First-principles data

| Formula | Symmetry | System | Theory | Remark | Formation energy [eV] |
|---|---|---|---|---|---|
| ScPb2NbO6 | Amm2, #38 | neutral oxygen monovacancy (VO) (next to 2 Sc), 30-atom cell, μi = μi(pure element) | optB88-vdW | doubtful: it includes the strain energy of another functional's geometry | 5.22 |
| TiCoNiSi6 | P3m1, #156 | neutral titanium-on-nickel antisite defect (TiNi), 36-atom cell, μi = μi(pure element) | DFT-PBE | - | 2.45 |
| Ga5AlN3P3 | P3m1, #156 | neutral gallium monovacancy (VGa) (site 5 of 5), 48-atom cell, μi = μi(pure element) | PBE+D3(BJ) | doubtful: it includes the strain energy of another functional's geometry | 4.55 |
| 4H-ZnS | P63mc | neutral S vacancy (site 2 of 2), under +2.4% of biaxial strain in the (0001) plane, 32-atom cell, S-rich | DFT-PBE | - | 3.65 |
| ordered Ge0.1Si0.9 | Cm, #8 | neutral silicon monovacancy (VSi) (site 9 of 9), in the silicon-rich limit, using a cell of 30 atoms | DFT (LDA) | doubtful: it includes the strain energy of another functional's geometry | 3.35 |
| sphalerite zinc(II) selenide | - | neutral hydrogen interstitial (H(i)), in the zinc-rich limit, using a cell of 32 atoms | PET-OMat-S+D3(BJ) (machine-learned potential) | - | 1.77 |
| ordered Mg0.5Zn0.5O | P3m1, #156 | neutral zinc monovacancy (VZn), 36-atom cell, μi = μi(pure element) | DFT-PBEsol | - | 5.78 |
| Mg5Zn2O7 | C2/m, #12 | neutral oxygen monovacancy (VO) (next to 4 Mg and 2 Zn), 56-atom cell, μi = μi(pure element) | DFT (r2SCAN) | - | 6.06 |
| ordered Ga0.5Al0.5P | Pmn21, #31 | neutral aluminum monovacancy (VAl), 32-atom cell, μi = μi(pure element) | DFT-PBEsol | doubtful: it includes the strain energy of another functional's geometry | 5.08 |
| ordered Mg0.5Zn0.5Ag3 | P4/mmm, #123 | neutral native magnesium interstitial (Mg(i)), 32-atom cell, μi = μi(pure element) | DFT (r2SCAN) | - | 1.28 |
| BiSbSeTe2 | P1, #1 | neutral bismuth-on-selenium antisite defect (BiSe) (3-fold site), 30-atom cell, μi = μi(pure element) | DFT (r2SCAN) | doubtful: it includes the strain energy of another functional's geometry | 1.13 |
| ordered MgGa0.5Al1.5O4 | Cm, #8 | neutral oxygen monovacancy (VO) (site 8 of 8), 28-atom cell, μi = μi(pure element) | r2SCAN+D3(BJ) | doubtful: it includes the strain energy of another functional's geometry | 6.31 |
| In3NPAs | P3m1, #156 | neutral phosphorus monovacancy (VP), 24-atom cell, μi = μi(pure element) | LAK | doubtful: it includes the strain energy of another functional's geometry | 1.97 |
| ordered Ta0.5Nb2.5CN2 | P1, #1 | neutral nitrogen monovacancy (VN) (site 3 of 4), 24-atom cell, μi = μi(pure element) | SCAN | doubtful: it includes the strain energy of another functional's geometry | 2.67 |
| PbSnSTe | R3m, #160 | neutral tin monovacancy (VSn), 28-atom cell, μi = μi(pure element) | DFT-PBE | - | 1.37 |
| NaLiTa2O6 | R3 | neutral Li-on-Na antisite, 40-atom cell, from the pure elements | DFT-PBE | - | -0.25 |
| diamond-cubic Ge | Fd-3m | neutral H interstitial, 32-atom cell, from the pure elements | optB88-vdW | doubtful: it includes the strain energy of another functional's geometry | 1.82 |
| CoNi3Si8 | Cmmm, #65 | neutral native silicon interstitial (Si(i)), 24-atom cell, μi = μi(pure element) | DFT-PBE | doubtful: it includes the strain energy of another functional's geometry | 4.72 |
| Ba2CaOsO6 | Fm-3m | neutral Ca-on-Ba antisite, 30-atom cell, from the pure elements | PET-OMat-S (machine-learned potential) | - | 0.70 |
| antifluorite sodium telluride | - | neutral native tellurium interstitial (Te(i)), in the tellurium-rich limit, using a cell of 24 atoms | DFT-PBE | - | 1.39 |
| buetschliite (K2CaC2O6) | - | neutral carbon monovacancy (VC), 33-atom cell, μi = μi(pure element) | DFT (r2SCAN) | - | 7.89 |
| ordered Zn0.5Cd0.5Al2O4 | F-43m, #216 | neutral cadmium-on-aluminum antisite defect (CdAl), 28-atom cell, μi = μi(pure element) | PET-OMat-S+D3(BJ) (machine-learned potential) | - | 7.23 |
| Th2N2Se | I4/mmm, #139 | neutral selenium monovacancy (VSe), 25-atom cell, μi = μi(pure element) | DFT (r2SCAN) | - | 4.77 |
| Fe2Co | R32, #155 | neutral iron-on-cobalt antisite defect (FeCo), in the iron-rich limit, using a cell of 24 atoms | DFT (r2SCAN) | doubtful: it includes the strain energy of another functional's geometry | 2.06 |